At the DFT-r2SCAN level, neutral antisite calcium on the barium sublattice in trigonal Au₂CaBaAs₂ in P-3m1, No. 164 (24-atom cell, μi = μi(pure element)) shows a formation enthalpy of 0.6 eV.
At the DFT-HSE06 level, neutral antisite zinc on the platinum sublattice in tetragonal ZnAu₂Pt in P4/mmm, No. 123 (32-atom cell, μi = μi(pure element)) (remark: doubtful: it includes the strain energy of another functional's geometry) shows a formation enthalpy of 0.5 eV.
According to DFT (LDA), a neutral aluminum vacancy in trigonal Al₂MoTi₃ in P-3m1, No. 164 (54-atom cell, μi = μi(pure element)) (remark: doubtful: it includes the strain energy of another functional's geometry) has a formation enthalpy of 3.0 eV.
According to mBEEF, a neutral Li interstitial in ScWF6 in Fm-3m (32-atom cell, from the pure elements) (remark: doubtful: it includes the strain energy of another functional's geometry) has a formation enthalpy of 0.6 eV.
At the r²SCAN+rVV10 level, neutral antisite germanium on the antimony sublattice in trigonal Sc₂GeSb₂Te₇ in P-3m1, No. 164 (36-atom cell, μi = μi(pure element)) shows a formation enthalpy of 0.4 eV.
At the DFT-PBEsol level, a neutral H interstitial in Ba5Bi2O2 in P4/mmm (36-atom cell, from the pure elements) (remark: doubtful) shows a formation enthalpy of 0.1 eV.
According to SOGGA, a neutral sulfur vacancy (next to 2 Ag and 3 Cr) in monoclinic TaCr₃Ag₂S₈ in P2/m, No. 10 (28-atom cell, μi = μi(pure element)) (remark: not the ground state; doubtful: it includes the strain energy of another functional's geometry) has a formation enthalpy of 2.1 eV.
According to DFT-HSE06, a neutral rubidium interstitial in tetragonal NiRb₂Br₄Cl₂ in I4/mmm, No. 139 (36-atom cell, μi = μi(pure element)) (remark: doubtful: it includes the strain energy of another functional's geometry) has a formation enthalpy of -2.0 eV.